DFT results

MACE-MPA-0 (machine-learned potential) gives ordered Ga0.75Al0.25As in Cm (-3% (010) biaxial strain) an energy relative to the unstrained cell of 18.30 meV/atom and a mean in-plane stress, positive in tension of -4.132 GPa.
PET-OMat-S (machine-learned potential) predicts that kesterite CZTS (+1.5% uniaxial deformation along [001]) has an energy relative to the unstrained cell of 0.679 meV/atom and a uniaxial stress, positive in tension of 0.729 GPa.
PET-OMat-S (machine-learned potential) gives HfSiC2 in P3m1 (under +1.5% shear between [1-100] and [0001]) an energy relative to the unstrained cell of 0.229 meV/atom and a shear stress of 0.315 GPa.
r²SCAN gives strontium aluminum niobate in P4/mmm (-1% (100) biaxial strain) an energy relative to the unstrained cell of 2.899 meV/atom and a mean in-plane stress, positive in tension of -3.948 GPa.
PET-OMAD-S (machine-learned potential) predicts that Zn3In2Si3N8 in Pm (-1.5% uniaxial deformation along [100]) has an energy relative to the unstrained cell of 1.733 meV/atom and a uniaxial stress, positive in tension of -3.182 GPa.
SevenNet-l3i5 (machine-learned potential) gives wurtzite beryllium oxide (+1.5% uniaxial deformation along [0001]) an energy relative to the unstrained cell of 2.106 meV/atom and a uniaxial stress, positive in tension of 6.403 GPa.
GGA-PBE predicts that B1 silver chloride (+2.4% (111) biaxial strain) has an energy relative to the unstrained cell of 2.308 meV/atom and a mean in-plane stress, positive in tension of 0.745 GPa.
PET-OMAD-S (machine-learned potential) gives Y2In2AlN5 in R-3m (+3% (0001) biaxial strain, out-of-plane dimension fixed) an energy relative to the unstrained cell of 28.05 meV/atom and a mean in-plane stress, positive in tension of 11.44 GPa.
Tersoff (force field) predicts that Ge2Si in Pmn21 (-3% uniaxial deformation along [001]) has an energy relative to the unstrained cell of 6.779 meV/atom and a uniaxial stress, positive in tension of -3.263 GPa.
r²SCAN predicts that ordered GeSe0.375Te0.625 in Cm (+3% (001) biaxial strain) has an energy relative to the unstrained cell of 6.968 meV/atom and a mean in-plane stress, positive in tension of 1.427 GPa.
PBE+D3(BJ) gives CsO3Cl in R3m (+0.75% (11-20) biaxial strain) an energy relative to the unstrained cell of 0.214 meV/atom and a mean in-plane stress, positive in tension of 0.220 GPa.
GGA-PBE gives Sc3In2N5 in R-3m (+1.5% biaxial strain in the (0001) plane) an energy relative to the unstrained cell of 7.012 meV/atom and a mean in-plane stress, positive in tension of 6.033 GPa.
GGA-PBE gives HgZn3Se2Te2 in P3m1 (-3% (0001) biaxial strain) an energy relative to the unstrained cell of 15.27 meV/atom and a mean in-plane stress, positive in tension of -2.783 GPa.
rigid-ion Morse (force field) predicts that Mg2TiSiO6 in R3 (-1.6% (10-10) biaxial strain) has an energy relative to the unstrained cell of 5.347 meV/atom and a mean in-plane stress, positive in tension of -5.552 GPa.
GGA-PBEsol gives AgIn in P3m1 (+2.4% (0001) biaxial strain, out-of-plane dimension fixed) an energy relative to the unstrained cell of 9.215 meV/atom and a mean in-plane stress, positive in tension of 2.847 GPa.
PBE+D3(BJ) gives ordered GaTe0.5Se0.5 in P-6m2 (+2.4% (0001) biaxial strain) an energy relative to the unstrained cell of 7.898 meV/atom and a mean in-plane stress, positive in tension of 1.919 GPa.
GGA-PBEsol predicts that Ru5Si3 in Pbam (+0.8% (001) biaxial strain) has an energy relative to the unstrained cell of 1.827 meV/atom and a mean in-plane stress, positive in tension of 3.054 GPa.
rev-vdW-DF2 gives ScGeBi3Se7 in P3m1 (under +3.6% shear between [0001] and [11-20]) an energy relative to the unstrained cell of 1.808 meV/atom and a shear stress of 0.593 GPa.
GGA-PBE predicts that wurtzite indium nitride in P63mc (-1.5% (11-20) biaxial strain) has an energy relative to the unstrained cell of 4.612 meV/atom and a mean in-plane stress, positive in tension of -3.029 GPa.
PET-MAD-S 1.6+D3(BJ) (machine-learned potential) predicts that ordered MoSe0.5Te1.5 in P3m1 (+2% uniaxial deformation along [11-20]) has an energy relative to the unstrained cell of 3.986 meV/atom and a uniaxial stress, positive in tension of 2.609 GPa.
rigid-ion Morse (force field) gives SnSi2O6 in C222 (+4.5% biaxial strain in the (001) plane, other dimensions held) an energy relative to the unstrained cell of 44.51 meV/atom and a mean in-plane stress, positive in tension of 8.778 GPa.
GFN1-xTB (tight binding) predicts that Ti4C3N in R-3m (-0.75% (0001) biaxial strain) has an energy relative to the unstrained cell of 1.548 meV/atom and a mean in-plane stress, positive in tension of -3.680 GPa.
PET-OMat-S (machine-learned potential) predicts that cubic tin telluride (+1% (001) biaxial strain) has an energy relative to the unstrained cell of 2.232 meV/atom and a mean in-plane stress, positive in tension of 1.045 GPa.
PET-OMat-S (machine-learned potential) predicts that Ni3Cu4 in C2/m (+1.5% uniaxial strain along [010]) has an energy relative to the unstrained cell of 1.317 meV/atom and a uniaxial stress, positive in tension of 2.383 GPa.
Stillinger-Weber (force field) predicts that HgZnSSe in P3m1 (+1% biaxial strain in the (11-20) plane, other dimensions held) has an energy relative to the unstrained cell of 2.307 meV/atom and a mean in-plane stress, positive in tension of 1.534 GPa.
PET-MAD-S 1.6 (machine-learned potential) gives CdHgSeTe in R3m (+3% biaxial strain in the (0001) plane) an energy relative to the unstrained cell of 12.48 meV/atom and a mean in-plane stress, positive in tension of 2.080 GPa.
MACE-MPA-0 (machine-learned potential) gives Pb6O in P-31c (-1% (0001) biaxial strain) an energy relative to the unstrained cell of 0.832 meV/atom and a mean in-plane stress, positive in tension of -0.488 GPa.
r2SCAN+rVV10 gives sodium niobate in R3m (+2.4% (0001) biaxial strain) an energy relative to the unstrained cell of 12.18 meV/atom and a mean in-plane stress, positive in tension of 6.517 GPa.
PET-OMAD-S (machine-learned potential) predicts that w-boron nitride in P63mc (+2% uniaxial deformation along [1-100]) has an energy relative to the unstrained cell of 6.010 meV/atom and a uniaxial stress, positive in tension of 16.26 GPa.
GGA-PBEsol predicts that Cu2GaAlO4 in P-3m1 (+2% uniaxial strain along [0001], other dimensions held) has an energy relative to the unstrained cell of 6.445 meV/atom and a uniaxial stress, positive in tension of 10.08 GPa.
PBE+D3(BJ) gives HfZrS2Se2 in P-3m1 (ε = +3% along [1-100], all other strain components zero) an energy relative to the unstrained cell of 7.806 meV/atom and a uniaxial stress, positive in tension of 3.628 GPa.
LDA gives RhCo3 in P21/m (-4.5% biaxial strain in the (100) plane) (remark: doubtful) an energy relative to the unstrained cell of 64.61 meV/atom.